Simulation summary

We ran DFT (r2SCAN) on Cs3OsO4 [I4/mmm] and found that its ΔHf is -1.5 eV per atom.

When CsKCoH3 [C2/m] is calculated with DFT (r2SCAN), the ΔHf is -0.1 eV per atom.

We ran r2SCAN+rVV10 on In5As4P [I-4] and found that its ΔHf is -0.4 eV per atom.

When ScGeO2(BO3) [P2_1/c] is calculated with DFT (r2SCAN), the ΔHf is -2.7 eV per atom.

We ran DFT (PBEsol) on Cr2TiNb16VO14 [P4/mmm] and found that its ΔHf is -1.7 eV per atom.

We ran r2SCAN+rVV10 on MgSnO [P4/mmm] and found that its ΔHf is -2.0 eV per atom.

When As4Se3S3 [P31m] is calculated with optB86b-vdW, the ΔHf is -0.1 eV per atom.

We ran DFT (r2SCAN) on Mg3O2 [Immm] and found that its ΔHf is -2.1 eV per atom.